DyNiIn₂ in #63 by r2SCAN meta-GGA → superconducting Tc at mu* = 0.10 in the absence of 4f moments 0.00 K, superconducting Tc at mu* = 0.16 in the absence of 4f moments 0.00 K
SmNiSi₂ in #63 by r2SCAN meta-GGA → superconducting Tc at mu* = 0.10 in the absence of 4f moments 0.74 K, superconducting Tc at mu* = 0.16 in the absence of 4f moments 0.00 K
Tb₂Ni₂Al in #71 by r2SCAN meta-GGA → superconducting Tc at mu* = 0.10 in the absence of 4f moments 0.43 K, superconducting Tc at mu* = 0.16 in the absence of 4f moments 0.00 K
PrRhGe₃ in #107 by r2SCAN meta-GGA → superconducting Tc at mu* = 0.10 in the absence of 4f moments 0.88 K, superconducting Tc at mu* = 0.16 in the absence of 4f moments 0.16 K
Pr₃Ni₄Ge₄ in #71 by r2SCAN meta-GGA → superconducting Tc at mu* = 0.10 in the absence of 4f moments 3.9 K, superconducting Tc at mu* = 0.16 in the absence of 4f moments 1.8 K
SmZn₅ in #191 by r2SCAN meta-GGA → superconducting Tc at mu* = 0.10 in the absence of 4f moments 1.0 K, superconducting Tc at mu* = 0.16 in the absence of 4f moments 0.25 K
ErPtSn in P-62m by r2SCAN meta-GGA → superconducting Tc at mu* = 0.10 in the absence of 4f moments 0.00 K, superconducting Tc at mu* = 0.16 in the absence of 4f moments 0.00 K
ErCuSb₂ in #129 by r2SCAN meta-GGA → superconducting Tc at mu* = 0.10 in the absence of 4f moments 0.50 K, superconducting Tc at mu* = 0.16 in the absence of 4f moments 0.00 K
Tb₄MgIr in #216 by r2SCAN meta-GGA → superconducting Tc at mu* = 0.10 in the absence of 4f moments 1.1 K, superconducting Tc at mu* = 0.16 in the absence of 4f moments 0.35 K
NdIrGe in Pnma by r2SCAN meta-GGA → superconducting Tc at mu* = 0.10 in the absence of 4f moments 2.9 K, superconducting Tc at mu* = 0.16 in the absence of 4f moments 1.3 K
Ho₂NiGe₆ in #38 by r2SCAN meta-GGA → superconducting Tc at mu* = 0.10 in the absence of 4f moments 1.5 K, superconducting Tc at mu* = 0.16 in the absence of 4f moments 0.42 K
ErNi₄B in #191 by r2SCAN meta-GGA → superconducting Tc at mu* = 0.10 in the absence of 4f moments 0.00 K, superconducting Tc at mu* = 0.16 in the absence of 4f moments 0.00 K
alpha-DyAl₃ by r2SCAN meta-GGA → superconducting Tc at mu* = 0.10 in the absence of 4f moments 0.00 K, superconducting Tc at mu* = 0.16 in the absence of 4f moments 0.00 K
Er₃Ni₆Al₂ in #229 by r2SCAN meta-GGA → superconducting Tc at mu* = 0.10 in the absence of 4f moments 0.17 K, superconducting Tc at mu* = 0.16 in the absence of 4f moments 0.00 K
DyCuGe in #186 by r2SCAN meta-GGA → superconducting Tc at mu* = 0.10 in the absence of 4f moments 0.00 K, superconducting Tc at mu* = 0.16 in the absence of 4f moments 0.00 K
neodymium diantimonide in #64 by r2SCAN meta-GGA → superconducting Tc at mu* = 0.10 in the absence of 4f moments 0.14 K, superconducting Tc at mu* = 0.16 in the absence of 4f moments 0.00 K
TbIr3B2 in P6/mmm by r2SCAN meta-GGA → superconducting Tc at mu* = 0.10 in the absence of 4f moments 6.8 K, superconducting Tc at mu* = 0.16 in the absence of 4f moments 4.5 K
TmCu₂Ge₂ in #139 by r2SCAN meta-GGA → superconducting Tc at mu* = 0.10 in the absence of 4f moments 0.00 K, superconducting Tc at mu* = 0.16 in the absence of 4f moments 0.00 K
NdPdGe2 in Cmcm by r2SCAN meta-GGA → superconducting Tc at mu* = 0.10 in the absence of 4f moments 1.9 K, superconducting Tc at mu* = 0.16 in the absence of 4f moments 0.65 K
HoNi4B in P6/mmm by r2SCAN meta-GGA → superconducting Tc at mu* = 0.10 in the absence of 4f moments 0.00 K, superconducting Tc at mu* = 0.16 in the absence of 4f moments 0.00 K
DyMg in #221 by r2SCAN meta-GGA → superconducting Tc at mu* = 0.10 in the absence of 4f moments 1.4 K, superconducting Tc at mu* = 0.16 in the absence of 4f moments 0.47 K
Pr₇Pt₃ in #186 by r2SCAN meta-GGA → superconducting Tc at mu* = 0.10 in the absence of 4f moments 2.3 K, superconducting Tc at mu* = 0.16 in the absence of 4f moments 1.1 K
Dy₂Pd₂In in #127 by r2SCAN meta-GGA → superconducting Tc at mu* = 0.10 in the absence of 4f moments 0.33 K, superconducting Tc at mu* = 0.16 in the absence of 4f moments 0.00 K
HoRhGe₂ in #71 by r2SCAN meta-GGA → superconducting Tc at mu* = 0.10 in the absence of 4f moments 0.18 K, superconducting Tc at mu* = 0.16 in the absence of 4f moments 0.00 K
HoRhIn₅ in #123 by r2SCAN meta-GGA → superconducting Tc at mu* = 0.10 in the absence of 4f moments 0.00 K, superconducting Tc at mu* = 0.16 in the absence of 4f moments 0.00 K
TbCd₃ in #194 by r2SCAN meta-GGA → superconducting Tc at mu* = 0.10 in the absence of 4f moments 0.44 K, superconducting Tc at mu* = 0.16 in the absence of 4f moments 0.00 K
C14 Laves phase DyMg₂ by r2SCAN meta-GGA → superconducting Tc at mu* = 0.10 in the absence of 4f moments 0.69 K, superconducting Tc at mu* = 0.16 in the absence of 4f moments 0.14 K
DyNiGe in Pnma by r2SCAN meta-GGA → superconducting Tc at mu* = 0.10 in the absence of 4f moments 1.3 K, superconducting Tc at mu* = 0.16 in the absence of 4f moments 0.32 K
TmPdSn in #189 by r2SCAN meta-GGA → superconducting Tc at mu* = 0.10 in the absence of 4f moments 0.17 K, superconducting Tc at mu* = 0.16 in the absence of 4f moments 0.00 K
PrSn₃ in #221 by r2SCAN meta-GGA → superconducting Tc at mu* = 0.10 in the absence of 4f moments 8.4 K, superconducting Tc at mu* = 0.16 in the absence of 4f moments 6.3 K
SmRhGe in Pnma by r2SCAN meta-GGA → superconducting Tc at mu* = 0.10 in the absence of 4f moments 2.0 K, superconducting Tc at mu* = 0.16 in the absence of 4f moments 0.73 K
DyRu4B4 in I41/acd by GGA-PBEsol → superconducting Tc at mu* = 0.10 in the absence of 4f moments 9.0 K, superconducting Tc at mu* = 0.16 in the absence of 4f moments 4.8 K